Computed values

## OsKOCl4 (C2/m), +0.8% uniaxial strain along [010]
r2SCAN+D3(BJ) results
density of electronic states g(E) within roughly 0.2 eV on either side of the Fermi level: 0.534 states/eV per atom
spin polarization near the Fermi level: -67.79 %
ΔE vs. the undeformed cell: 1.023 meV atom⁻¹
σ_uniaxial (tensile > 0): 1.804 GPa

## V3TaHf2C4 (P-3m1), on the lattice of Ti2TaV3C4
mBEEF results
density of electronic states g(E) within roughly 0.2 eV on either side of the Fermi level: 0.404 states/eV per atom
spin polarization near the Fermi level: 22.95 %
largest single-site spin moment (m_max): 1.165 Bohr magnetons

## Sc6N (P-31m)
TASK results
density of electronic states g(E) within roughly 0.2 eV on either side of the Fermi level: 1.446 states/eV per atom

## GaZnCoIr (F-43m)
LDA results
density of electronic states g(E) within roughly 0.2 eV on either side of the Fermi level: 0.419 states/eV per atom
average Fermi velocity: 5.343 10⁵ m/s

## GaCuY (C2/m), on the lattice of YAgGa
PBEsol+SOC results
density of electronic states g(E) within roughly 0.2 eV on either side of the Fermi level: 0.563 states/eV per atom

## AlNi2Sr2 (Immm)
BEEF-vdW results
density of electronic states g(E) within roughly 0.2 eV on either side of the Fermi level: 0.557 states/eV per atom

## Al6CuPtRh (P4mm)
rSCAN results
density of electronic states g(E) within roughly 0.2 eV on either side of the Fermi level: 0.409 states/eV per atom

## ordered AsGaS1.5Te1.5 (R3m), -0.5% biaxial strain in the (0001) plane
rev-vdW-DF2 results
remark: doubtful: the average over energy may be far from the value at the Fermi level itself, and can even change the other way
density of electronic states g(E) within roughly 0.2 eV on either side of the Fermi level: 0.205 states/eV per atom